First-principles data

1. zinc-blende CdTe (F-43m), P on Te's site next to interstitial H, charge 0, atom: P with 1 H at 1.43 Å and 3 Cd at 2.54 Å, part of the defect: r²SCAN ΔSCF (remark: such values missed their lab check, which had only other elements) P 2p core-level shift with respect to P_Te in the -1 charge state 1.08 eV, initial-state contribution to the P 2p core-level shift relative to substitutional P on the Te site in charge state -1 0.75 eV, core-hole screening contribution to the P 2p binding-energy shift with respect to substitutional P_Te with charge -1 0.33 eV
2. amorphous In-Ga oxide (In:Ga = 1:2), O atom (bonded to 3 In; 3.10 Å from the defect) at an O vacancy (charge 0; the missing O was bonded to 3 Ga; nearest metals Ga at 1.4 Å, Ga at 1.6 Å, Ga at 2.3 Å, In at 3.2 Å and In at 3.7 Å): HSE06 on r²SCAN geometries (remark: such values missed their lab check; a learned potential made the glass; includes a lasting rearrangement of the glass) C_Q (e²qQ/h) of ¹⁷O 5.69 MHz
3. breakdown of CH2NH2 already adsorbed on platinum (111) into CH2* and NH2*: non-spin-polarized r²SCAN+rVV10//rev-vdW-DF2 in VASP (remark: the same calculation in rev-vdW-DF2 missed its lab check; these minima needn't be the lowest) Ea,fwd (from the adjacent pre-TS minimum) 1.992 eV, activation energy for the back reaction from the local minimum just after the saddle point 0.815 eV
4. the reaction SiH4* + F* → SiH3* + HF* on Rh(111) precovered with 11.9 F per nm², 1.01 nm² cell: r²SCAN+rVV10//rev-vdW-DF2 (remark: not checked against measurements; it may split as it lands; an adsorbed state may be short-lived; the slab's lower magnetic state isn't used) surface reaction energy ΔE, each adsorbate in its own cell -1.66 eV
5. reaction of Al(C2H5)3 with HBr to form Al(C2H5)2Br and C2H6 in the gas phase: transition-state theory with Eckart tunneling on r²SCAN-D4//ωB97X-D3(BJ) (remark: the same calculation in ωB97M-V missed its lab check on rates; overstated, as the saddle lies below the reactants) log10 rate constant (cm3 molecule-1 s-1, 100 °C, high-P limit) -10.5, log10 rate constant (cm3 molecule-1 s-1, 200 °C, high-P limit) -11.0, log10 rate constant (cm3 molecule-1 s-1, 300 °C, high-P limit) -11.4, log10 rate constant (cm3 molecule-1 s-1, 400 °C, high-P limit) -11.6
6. non-crystalline In-Ga oxide of metal composition In:Ga = 2:1, O atom (bonded to 3 In and 1 Ga; 2.58 Å from the defect) at an O vacancy holding one H (charge +1; as H on metal; the missing O was bonded to 2 In and 1 Ga; nearest metals Ga at 1.9 Å, In at 2.1 Å, In at 2.4 Å, Ga at 3.0 Å and In at 3.1 Å): r2SCAN meta-GGA (remark: such values missed their lab check; a learned potential made the glass) C_Q (e²qQ/h) of ¹⁷O 1.74 MHz, electric field gradient asymmetry parameter 0.77
7. LiF (100), ligand transfer F* + CH3OH → OCH3* + HF, which hands OCH3 to a top Li atom (originally bonded to 5 F), 1.18 nm² cell: rev-vdW-DF2//r²SCAN+rVV10 (remark: r2SCAN+rVV10 missed its lab check on barriers; a higher saddle may lie on the way; a lower path may exist; the saddle may be that of another motion) reaction barrier with respect to the adsorbed reactant 1.65 eV, ETS relative to the separated reactants 1.29 eV, ETS − E_products(ads) 0.66 eV
8. a layer of atomic F on the Si-terminated C49-TiSi2(021) surface, axes a < c < b, 9.8 F atoms/nm²: rev-vdW-DF2 (remark: this method missed its lab check on pure metals; the real surface would probably be partly covered by its own adatoms) mean adsorption energy per F atom, F taken from gaseous HF minus ½ H2, negative if exothermic -1.35 eV
9. clean TiN(100), C atom (in C4H10AlO; bonded to H, O and 2 C) of the adsorbed product of the step AlMe2(OiPr) → AlMe(OiPr)* + Me*, coverage 0.86 per nm²: PBEsol ΔSCF on r²SCAN+rVV10 geometries (remark: not checked against measurements; the program warned about the relaxation's electronic state; the product may have lower forms; the hole is probably overscreened in this small cell) core-level C 1s binding-energy shift (relative to C bonded to H, O and 2 C in gaseous AlMe2(OiPr), after adding the adsorbate-free surface's work function) -1.60 eV
10. monoclinic HfO2, scandium-tungsten pair (ScHf–WHf), charge 0, spin 1/2, about C1 symmetry, nucleus: W with 7 O at 1.90 to 2.22 Å, part of the defect and with the most spin: HSE06 hybrid DFT (remark: transition-metal guests' couplings missed their lab check; the orbital term is left out, and may be large; the isotropic part lacks core polarization; in a test radical the isotropic part was over 25% off the all-electron value) axial part b of the tungsten-183 hyperfine interaction (A∥ = a_iso + 2b) 34.9 MHz
11. Ge–Si scission in SiGe by F⁻(aq) with NH4⁺(aq) (cluster model: GeH(SiH3)(OH)-SiH3), 3 further explicit waters, etchant at 1 mol/L, its parts already together, direct path with no adduct: r²SCAN-D4/SMD//B3LYP-D4 (remark: this method missed its lab check) complexation free energy at 25 °C (reactant complex minus separated reactants) 21.0 kJ mol⁻¹, ΔG of the intermediate vs. separated reactants (bond broken, new group bound to the center, 25 °C) 130.9 kJ mol⁻¹, ΔG‡(TS2, H transfer) measured from the separated reactants at 25 °C 121.6 kJ mol⁻¹, Gibbs free energy of the product complex relative to the separated reactants at 25 °C 18.2 kJ mol⁻¹
12. CuAu-ordered GaAlAs2, rhodium incorporated on the aluminum sublattice (RhAl), an ordered alloy, with the pure elements as reservoirs: HSE06 hybrid DFT (remark: a hybrid suits this metal reservoir poorly; not checked against measurements) formation energy E_f of the defect with charge -2 for a Fermi level at the top of the valence band 4.75 eV
13. H abstraction from CH3OH* forming CH2OH* and H* on Mo(321) functionalized with 1.8 acac per nm², 1.67 nm² cell, acac: acetylacetonate: optB88-vdW//rev-vdW-DF2 (remark: not checked against measurements; the layer has a lower arrangement that the search missed) surface reaction energy ΔE, each adsorbate in its own cell -0.43 eV
14. uncovered (111) face of nickel, surface Ni atom (bonded to 9 Ni, and to Mo of the adsorbate; 0.1 Å below the adsorbate-free surface's top heavy atom) beside reacted MoO2Cl2 (split into ClMoO2 (on Ni) and Cl (on Ni)), coverage 1.20 per nm²: r²SCAN ΔSCF on r²SCAN+rVV10 geometries (remark: its lab check passed, but had no case like this; other products may be lower; about the mean of a spin-split line) nickel 2p3/2 core-electron binding energy shift (ΔCEBE) from the same level in the substrate 0.66 eV, Ni 2p3/2 initial-state shift vs. the substrate line 0.16 eV, Ni 2p3/2 XPS shift due to final-state effects, measured from the substrate's own peak 0.50 eV
15. otherwise H-covered 4H-SiC(11-20), reaction GeH4(g) → GeH3* + H* (dissociative adsorption; GeH3 goes to the C atom and H to the Si atom) at two bonded surface atoms (bare Si and bare C), 1.07 nm² cell: transition-state theory on r²SCAN+rVV10 (remark: this method missed its lab check on barriers) log10 of the number of barrier crossings per second per free site from the gas at 1 Torr and 1100 °C 3.0, log10 of the number of barrier crossings per second per free site from the gas at 1 Torr and 1350 °C 3.0, log10 of the number of barrier crossings per second per free site from the gas at 1 Torr and 1600 °C 3.1, log10 of the first-order rate constant in s⁻¹ for barrier crossing from the adsorbed state at 1100 °C 10.4
16. HfZrO4 (Pc), lanthanum-titanium pair (LaZr–TiHf), polar orthorhombic phase, Hf and Zr in alternate (001) planes, charge -2, spin 1/2, about C1 symmetry, nucleus: Hf with 7 O at 2.04 to 2.23 Å, 3.49 Å from the atom with the most spin: r²SCAN on HSE06 geometries (remark: hardly checked against measurements for such a metal; the isotropic part lacks core polarization) ¹⁷⁷Hf Fermi contact hyperfine interaction 5.62 MHz, dipolar ¹⁷⁷Hf hyperfine coupling constant T (A∥ = a_iso + 2T) 0.16 MHz
17. Si(100)-(2×1) with every dimer capped by one OH and one H, the OH groups aligned on one side of the row, N atom (in C6H18N3Sn; bonded to 2 C and Sn; one of 3 alike) of the adsorbed product of the step O-H* + Sn(NMe2)4 → O-Sn(NMe2)3* + HNMe2, coverage 0.85 per nm²: PBEsol ΔSCF on r²SCAN+rVV10 geometries (remark: not checked against measurements; the surface is metastable, as it has a lower form; the product may have lower forms) ΔBE(N 1s) relative to N bound to 2 C and Sn in TDMASn vapor -0.18 eV
18. α-cristobalite SiO2(101) with 4.9 single silanols per nm², one impact of a neutral 50 eV Ar atom, incident along the normal, on a line that passes 0.60 Å from H 0.1 Å above the top and 1.31 Å from O 0.3 Å below the top, slab at 0 K, depths below the host's highest atom, negative above it: r²SCAN molecular dynamics (remark: the total energy wasn't well conserved; one trajectory, not a mean) kinetic energy (KE) of the bombarding particle after 0.8 fs 50.02 eV, kinetic energy (KE) of the bombarding particle after 5 fs 49.94 eV, kinetic energy (KE) of the bombarding particle after 9.2 fs 48.99 eV, kinetic energy (KE) of the bombarding particle after 13.4 fs 44.05 eV, kinetic energy (KE) of the bombarding particle after 18.4 fs 35.45 eV, kinetic energy (KE) of the bombarding particle after 23.6 fs 31.75 eV
19. an N dangling bond (backed by two Si) with S in place of the N near the interface of Si3N4 on the polar faces of GaN, 2.7 Å into the amorphous Si3N4 from interface 1, the Ga face, (0001), of GaN against Si3N4: r2SCAN meta-GGA (remark: one site in one model; shallow levels aren't counted) stable defect charge at EF − EV = 0, with EV that of GaN 2 e, q (EF at GaN CBM) 0.00 e
20. ZrSiO4 (I41/amd), interstitial Pt: r²SCAN with HSE06 band edges (remark: a lower state may be missing; a charge may not be stable) no-phonon line energy for electron trapping by the defect in charge state +1 3.53 eV, relaxation energy for electron capture in charge state +1 1.54 eV, ⟨ħω⟩ (e⁻ capture, initial q = +1) 60 meV, Huang–Rhys factor (lower bound) for electron capture in the +1 charge state 25.6, classical electron capture barrier ΔEb (initial charge +1) 0.64 eV, photoluminescence linewidth at 300 K for recombination of a conduction-band electron with the defect in charge state +1 0.79 eV
21. bare Si0.5Ge0.5(100), with buckled dimers (p(2×2)), recoil ejection of Si from the surface, kick along the outward normal to the Si atom, which has 3 Si-Ge and 1 Si-Si bonds to the surface and lies 1.55 Å below the highest atom, 1.22 nm² cell at 0 K, one trajectory after a recoil of 9.686 eV: r²SCAN molecular dynamics restoring force F acting on the recoiling Si atom at 61.34 fs 1.63 eV/Å, restoring force F acting on the recoiling Si atom at 75.01 fs 1.26 eV/Å, restoring force F acting on the recoiling Si atom at 94.04 fs 0.77 eV/Å, restoring force F acting on the recoiling Si atom at 116.33 fs 0.39 eV/Å
22. bare β-Si3N4(10-10), surface N atom (bonded to 2 Si, and to Si of the adsorbate; level with the adsorbate-free surface's top heavy atom) beside reacted SiH2Cl2 (split into ClH2Si (on N) and Cl (on Si)), coverage 0.76 per nm²: r²SCAN on r²SCAN+rVV10 geometries (remark: other products may be lower) ground-state Bader charge of N -2.30 e, atoms-in-molecules (AIM) charge on N with the core vacancy present and its charge counted -1.73 e
23. monoclinic ZrO2 (P2_1/c), chromium incorporated on the zirconium sublattice (CrZr), charge 0, spin 1, about C1 symmetry, nucleus: Zr with 7 O at 2.06 to 2.28 Å, 3.27 Å from the atom with the most spin: HSE06 hybrid DFT (remark: hardly checked against measurements for such a metal; the isotropic part is numerically unsure by about 3 MHz; the isotropic part lacks core polarization) isotropic hyperfine parameter a for zirconium-91 -5.21 MHz
24. gaseous Rh(acac)(cod), name: (acetylacetonato)(1,5-cyclooctadiene)rhodium: binary-encounter-Bethe (BEB) theory on G0W0 levels//ωB97X-D3(BJ) (remark: not checked against measurements) kiz (Maxwellian, Te = 2 eV) 2.2e-15 m³/s, kiz (Maxwellian, Te = 3 eV) 1.3e-14 m³/s, kiz (Maxwellian, Te = 5 eV) 7.3e-14 m³/s, kiz (Maxwellian, Te = 10 eV) 3.4e-13 m³/s